DFT results

Q: What does RPBE at r2SCAN's lattice give for the boron-oxygen pair (B_Si–Oᵢ) in diamond cubic Si [Fd3̄m] (charge -1, C1 but nearly Cs symmetry, local vibrational mode: the highest of 5, an asymmetric Si-O-Si stretch)?
A: The harmonic mode frequency ω (64-site supercell, Brillouin zone sampled at one point) is 1077 cm-1.

Q: What does rev-vdW-DF2 give for the band of the Si-O stretch of OH bonded to Si (mixed with the motion of the slab's own bonds; 4 modes per cell) at the reacting site before the step O-H* + SiMe3(NMe2) → O-SiMe2(NMe2)* + CH4 on a-SiO₂ surface at a coverage of 4.1 OH/nm² (slab model with a cell area of 1.5 nm²) (remark: such values missed their lab check in r2SCAN+rVV10; one small patch, and a learned potential made the glass)?
A: The ω_harm (intensity-weighted mean) is 935 cm-1.

Q: What does r²SCAN give for the hydrogen-hydrogen pair (Hᵢ–Hᵢ) in alpha-Al₂O₃ (charge 0, Ci symmetry, local vibrational mode: the 3rd highest of 5, a hindered rotation of H2, far from harmonic)?
A: The harmonic wavenumber is 1253 cm-1 and the harmonic frequency with both H atoms of the defect replaced by D is 898 cm-1.